Computed values

GaGeI3 (space group Cmcm) | r2SCAN+rVV10 | conduction-band effective mass: 0.35 m_e